Computed values

[hybrid DFT (HSE06)] 4H-SiC, defect pair of substitutional vanadium on the Si site and substitutional F on the C site, 4H polytype, charge -1, spin 3/2, on the hexagonal site of Si and the quasi-cubic site of C, about Cs symmetry, nucleus: V with 1 F at 1.97 Å and 3 C at 2.04 to 2.13 Å, part of the defect and with the most spin: spin density integrated over the atom's Voronoi cell = 2.244 electrons, Ns↑ − Ns↓ in the atom's PAW sphere = 0.020 electrons, PAW-sphere p spin population of the atom = 0.043 electrons, integrated d spin density inside the atomic PAW sphere = 2.035 electrons
[DFT (PBEsol)] hydroxylated monoclinic HfO2(-111), with 2.3 terminal OH and 2.3 bridging OH per nm², band of the bend of OH bonded to two Hf (the 2nd highest in wavenumber of 3 such; one mode per cell) at the reacting site after the step O-H* + HfCl4 → O-HfCl3* + HCl, 1.3 nm² cell (remark: such values missed their lab check in r2SCAN+rVV10; the product may have lower forms): harmonic vibrational wavenumber ν̃ = 1029 cm⁻¹
[r²SCAN-D4//ωB97X-D3(BJ)] the gas-phase protolysis Zr(N(CH3)2)4 + CH3OH → Zr(N(CH3)2)3(CH3O) + HN(CH3)2 (remark: the same calculation in ωB97M-V missed its lab check on activation energies): ΔH‡ (298 K, singlet path, vs. separated reactants) = -44.2 kJ mol⁻¹
[r²SCAN+rVV10//rev-vdW-DF2] solid SbBr3, molecular crystal, space group Pnma, 4 formula units per primitive cell (remark: the same calculation in rev-vdW-DF2 missed its lab check on differences between like compounds): electronic sublimation energy (no vibrational corrections) = 83.0 kJ mol⁻¹, subl. enthalpy (298 K) = 78.1 kJ mol⁻¹
[r²SCAN-D4/SMD//B3LYP-D4] H3O⁺-assisted acid hydrolysis of the Ge-Ge σ bond in GeH(OH)2-GeH3 in water (cluster model of germanium), 3 further explicit waters, etchant at 1 mol/L, direct path with no adduct (remark: this method missed its lab check; probably too high, as the hydronium must stay beside the bond; ωB97M-V's barriers for Ge and SiGe are far above those from measured etch rates): Gibbs free energy barrier at 25 °C (largest rise from the reactants or any preceding minimum) = 181.2 kJ mol⁻¹, log10 of the reaction rate per bond in 1/s from the Eyring equation at 25 °C with 1 M etchant = -19.0
[r²SCAN+rVV10] amorphous-phase LaAlO3, one Ne atom, at one cell's lowest site, centred 2.43 Å from the nearest atom of the undisturbed glass, closest contact Ne to O 2.57 Å, at rest (remark: a learned potential made the glass): harmonic vibrational frequency of the guest's highest mode with the glass atoms frozen = 230 cm⁻¹, 2nd highest harmonic eigenfrequency of the guest with the glass immobilised = 210 cm⁻¹, rigid-host harmonic frequency ω of guest mode 3 (in descending order of frequency) = 160 cm⁻¹
[RPBE on rescaled r²SCAN geometries] NiSi (space group #62), O at an interstitial site, most stable site, O taken from H2O with release of H2 (remark: not checked against measurements): solution energy without ZPE correction = 2.71 eV, E_sol incl. r2SCAN ZPE = 2.51 eV
[rev-vdW-DF2] Si(111) slab with H atoms on the remaining surface sites, band of the antisymmetric deformation of GeH3 bonded to Si (4 modes per cell) at the reacting site after the step Ge2H6(g) → GeH3* + GeH3* (at two neighbouring top atoms (bare Si and bare Si)), 1.2 nm² cell (remark: the product may have lower forms): harmonic band position averaged over modes with intensities as weights = 847 cm⁻¹
[PBEsol on HSE06 geometries] wurtzite GaN, defect pair of substitutional S on the N site and substitutional Fe on the Ga site, charge 0, spin 2, about Cs symmetry, nucleus: Ga with 4 N at 1.90 to 1.97 Å, 3.27 Å from the atom with the most spin, mean of 2 alike (remark: the isotropic part lacks core polarization): Fermi contact term for ⁶⁹Ga = 12.5 MHz, Ga-69 dipolar hyperfine constant A_dip (A∥ = A_iso + 2A_dip) = 0.84 MHz
[harmonic transition-state theory on optB88-vdW//rev-vdW-DF2] hydrogenation of the surface acac ligand to Hacac* by N2H4*, leaving NH2NH*, on Rh(100), Hacac: acetylacetone (enol), acac: acetylacetonate (remark: the same calculation in rev-vdW-DF2 missed its lab check on barriers): common logarithm of the rate constant of the back reaction in s⁻¹ per site, at 300 °C and unit coverages = 6.9
[HSE06 on r²SCAN geometries] amorphous In-Zn oxide (In:Zn = 1:5), O atom (bonded to 4 Zn; 2.96 Å from the defect) at an O vacancy holding one H (charge +1; as H on metal; the missing O was bonded to 2 In and 1 Zn; nearest metals Zn at 2.0 Å, In at 2.1 Å, In at 2.5 Å, Zn at 2.8 Å and Zn at 3.2 Å) (remark: such values missed their lab check; a learned potential made the glass): C_Q(¹⁷O) = -2.55 MHz
[r²SCAN+rVV10//rev-vdW-DF2] an adlayer of CHC on Al-terminated Ni2Al3(10-11), 1.21 nm² cell (remark: not checked against measurements): average formation energy per adsorbate with respect to CH4 and H2 gases, 0.8 adsorbates/nm² = 2.93 eV, average formation energy per adsorbate with respect to CH4 and H2 gases, 1.7 adsorbates/nm² = 2.95 eV, average formation energy per adsorbate with respect to CH4 and H2 gases, 3.3 adsorbates/nm² = 3.11 eV, average formation energy per adsorbate with respect to CH4 and H2 gases, 4.1 adsorbates/nm² = 3.15 eV, average formation energy per adsorbate with respect to CH4 and H2 gases, 5.8 adsorbates/nm² = 3.47 eV, average formation energy per adsorbate with respect to CH4 and H2 gases, 6.6 adsorbates/nm² = 3.58 eV
[LAK on r²SCAN geometries] gallium zinc oxide (amorphous, 5 Ga per 1 Zn), O atom (bonded to 2 Ga and 1 Zn; 3.70 Å from the defect) at interstitial H (charge +1; as a hydroxyl; nearest metals Ga at 2.4 Å, Zn at 2.5 Å, Zn at 2.5 Å, Ga at 2.6 Å and Ga at 2.8 Å) (remark: such values missed their lab check; a learned potential made the glass): C_Q(¹⁷O) = 4.81 MHz
[rev-vdW-DF2] SiHF3_ads on platinum (111) (remark: this method missed its lab check; some starts fell apart, so it may be short-lived): ΔE_ads (negative for stable adsorption) = -0.22 eV, formation energy E_f with respect to gaseous HF, SiH4 and H2 = -4.13 eV
[rev-vdW-DF2] formation of CH3N(CH2)NH2* and H* from (CH3)2NNH2* on the Mo(110) slab with EtCp preadsorbed at a surface density of 2.3 nm⁻², 1.75 nm² cell: length of the breaking C-H bond in the transition state = 1.43 Å, transition-state imaginary-mode wavenumber with immobile slab atoms, sign dropped = 1025 cm⁻¹, Q_ads^TS (Bader, net) = -0.30 e, ZPE difference between transition state and initial state = -0.14 eV
[LAK on r²SCAN geometries] amorphous In-Ga-Zn-O (In:Ga:Zn = 2:1:2), H atom (neighbours Ga at 1.62 Å (which has 3 O), Zn at 1.77 Å (3 O); nearest O at 2.79 and 2.83 Å) at an O vacancy holding one H (charge +1; as H on metal; the missing O was bonded to 1 In, 1 Ga and 1 Zn; nearest metals Ga at 1.9 Å, Zn at 2.2 Å, Zn at 2.7 Å, In at 3.0 Å and Ga at 3.7 Å) (remark: such values missed their lab check, which had only other elements; a learned potential made the glass): nuclear quadrupole coupling constant C_Q of ²H = 0.081 MHz, η (EFG) = 0.22
[DFT (r2SCAN)] ZrN(110) (space group #225), 16.2 Å slab, with a stepped cut in a cell of 4.59 × 6.49 Å, for the Zr atom 1.54 Å below the outermost atom (remark: r2SCAN probably overstates the clean faces' magnetism): partial charge from Bader analysis = 1.78 e, nearest Zr–N separation = 2.2 Å, site-resolved magnetic moment = 0.08 Bohr magnetons
[DFT (PBEsol)] ZrO2 in space group Pca2₁ (No. 29), (011) film at +3% biaxial strain, uniform polarization reversal with the polar and spacer layers swapping roles (remark: the same calculation in r2SCAN+rVV10 missed its lab check; real films switch at far lower fields): intrinsic Ec from the steepest slope of the path (forward) = 7.9 MV/cm, intrinsic coercive field for backward switching, from the steepest slope of the energy path = 8.0 MV/cm
[PBEsol ΔSCF on r²SCAN+rVV10 geometries] bare Ru(0001), C atom (bonded to 2 H, N and C; C-N 1.45 Å, C-C 1.53 Å) of intact adsorbed Zr(NEtMe)4, coverage 0.63 per nm² (remark: not checked against measurements; the hole is probably overscreened in this small cell; a charge-transfer final state, so the main line may lie higher): core-level C 1s binding-energy shift (relative to C bonded to 2 H, N and C in gaseous Zr(NEtMe)4, after adding the adsorbate-free surface's work function) = 0.40 eV
[hybrid DFT (HSE06)] Ga-on-Si substitution near the SiO2/polar Al0.25Ga0.75N interfaces, 5.8 Å into the amorphous SiO2 from interface 2, the N face, (000-1), of Al0.25Ga0.75N against SiO2, at a site bonded to 4 O, Fermi level at the VBM of Al0.25Ga0.75N, against α-Ga and Si (remark: one site in one model; a hybrid's energy for a metal is a doubtful reference; not checked against measurements): formation energy (q = 0) = 5.61 eV, formation energy (q = -1) = 6.32 eV
[DFT (r2SCAN)] zinc-blende InP, substitutional Ag on the In site, net spin 1 μB at charge -1 and 0 μB at charge -2 (remark: from an extrapolated curve; such barriers missed their lab check, and real ones can be far lower): height of the crossing point above the initial-state minimum in the configuration coordinate diagram, hole capture at q = -2 = 0.67 eV
[DFT (r2SCAN)] rutile GeO2, defect pair of H at an interstitial site and substitutional Ga on the Ge site, charge 0 (remark: such values missed their lab check): oxygen 1s initial-state core-level shift (CLS) in binding energy with respect to the pristine crystal, for the one atom with the lower value among 2 inequivalent types 2.7 Å from the center of the defect = -0.31 eV, initial-state O 1s core-level shift (CLS, binding-energy scale) from pristine bulk for one atom in the shell 2.7 Å from the defect center, higher in value of the shell's 2 site classes = 0.08 eV, germanium 2p initial-state core-level shift (CLS) in binding energy with respect to the pristine crystal, for the one atom with the lower value among 2 inequivalent types 2.8 Å from the center of the defect = 0.01 eV, initial-state Ge 2p core-level shift (CLS, binding-energy scale) from pristine bulk for one atom in the shell 2.8 Å from the defect center, higher in value of the shell's 2 site classes = 0.23 eV, initial-state O 1s core-level binding energy shift relative to the pristine crystal for an atom 2.9 Å from the defect center = 0.19 eV, initial-state O 1s core-level binding energy shift relative to the pristine crystal for an atom 3.0 Å from the defect center = -0.48 eV
[hybrid DFT (HSE06)] N on O's site near the interface of amorphous HfO2 on amorphous InGaZn4O7, 4.0 Å into the amorphous InGaZn4O7 from interface 2, at a site bonded to 1 Ga + 2 Zn (remark: one site in one model; this method missed its lab check): Fermi contact coupling of 14N at the atom carrying the most spin, charge state 0 = 29.2 MHz
[harmonic transition-state theory on r²SCAN+rVV10//rev-vdW-DF2] CH2OH* → CHOH* + H* on Al/Cu-terminated η2-CuAl(001) (axes b < c < a) (remark: the same calculation in rev-vdW-DF2 missed its lab check on barriers): base-10 logarithm of the forward reaction rate constant in s⁻¹ at 200 °C = -5.0, base-10 logarithm of the forward reaction rate constant in s⁻¹ at 300 °C = -1.7, base-10 logarithm of the forward reaction rate constant in s⁻¹ at 400 °C = 0.7, common logarithm of the rate constant of the back reaction in s⁻¹ per site, at 300 °C and unit coverages = 6.1